V_O–N complex near the a-HfO<sub>2</sub>/a-In<sub>3</sub>GaZn<sub>2</sub>O<sub>8</sub> interface, distance from interface 1 into the amorphous In<sub>3</sub>GaZn<sub>2</sub>O<sub>8</sub>: 0.5 Å / r2SCAN meta-GGA (remark: one site in one model; shallow levels aren't counted; includes a wider rearrangement of the stack) / stable charge state at the VBM of amorphous In<sub>3</sub>GaZn<sub>2</sub>O<sub>8</sub> 4 e / stable charge state at the CBM of amorphous In<sub>3</sub>GaZn<sub>2</sub>O<sub>8</sub> -1 e
the gas-phase dissociative ionization e⁻ + RuF(CO)4 → RuF(CO)3 + CO⁺ + 2 e⁻ / PBE0-D3(BJ)//ωB97X-D3(BJ) (remark: not checked against measurements) / thermochemical threshold at 0 K 15.05 eV
Al2O3, recoiling O atom, corundum structure, bonded to 4 Al, 190-atom cell at 0 K, kicked about 3° off the line of one of its bonds, towards that neighbour, 3° from pointing at a bonded neighbour, 120° from the c axis, on a line that passes 0.1 Å from the Al atom 1.9 Å ahead / r²SCAN molecular dynamics / maximum excursion d<sub>max</sub> of the primary knock-on atom (PKA) following a recoil of 42.8 eV 1.12 Å
Rh adatom on RhAl(111) (CsCl-type, Al-terminated), most stable termination, unreconstructed / GGA-PBEsol (remark: the same calculation in r2SCAN missed its lab check on pure metals' adatoms; this ideal face wouldn't be stable in equilibrium) / migration energy barrier 2.24 eV / E<sub>f</sub> + E<sub>m</sub>, stoichiometric, 300 °C 2.56 eV